DFT results

Within PW6B95-D3(BJ)//ωB97X-D3(BJ) (ωB97X-V for some structures), the gas-phase oxidative addition Mo(CO)5 + Si2H6 → Mo(SiH3)2(CO)5 (remark: the same calculation in ωB97M-V missed its lab check on activation energies) is found to have an enthalpy of activation at 298 K (singlet pathway, from separated reactants) of -21.2 kJ mol⁻¹.

A Cl atom (in Cl3MoO; bonded to Mo, and to 2 Ru of the surface; one of 2 alike) of the adsorbed product of the step MoOCl4 → MoOCl3* + Cl* on clean (0001) surface of ruthenium (surface coverage 0.99 nm⁻²) was studied in PBEsol ΔSCF on r²SCAN+rVV10 geometries (remark: not checked against measurements; the product may have lower forms), where its Cl 2p3/2 binding energy shift relative to Cl bonded to Mo in gas-phase MoOCl4 (work function of the adsorbate-free surface added) equals -1.87 eV.

substitutional N_O defect at the (010) 180° domain wall of Pca2_1 Hf0.5Zr0.5O2 (X_2^- mode changes sign across the DW, polar layers unshifted (locally Pbca), [001] layered cation ordering, q = -1, O_3c site at (0.25, 0.75, 0.25) in the nonpolar reference cell, 1 defect/53 Å² of DW, DW motion by O shifts across the cation plane) was studied in r²SCAN on r²SCAN+rVV10 geometries (remark: not checked against measurements), where its total barrier to moving the same area of domain wall with no defect present equals 0.774 eV.

An In atom (with a share of the trapped electrons; neighbours O at 2.11, 2.16, 2.20 and 2.42 Å; nearest metal In at 2.92 Å; 1.77 Å from the defect) at an O vacancy (charge 0; the missing O was bonded to 3 In and 1 Zn; nearest metals In at 1.7 Å, In at 1.8 Å, In at 2.7 Å, Zn at 2.7 Å and In at 3.6 Å) in non-crystalline In–Ga–Zn oxide with [In]:[Ga]:[Zn] = 5:1:3 was studied in r²SCAN (remark: a learned potential made the glass), where its additional s electron count in the atom's sphere compared with its defect-free value equals 0.10.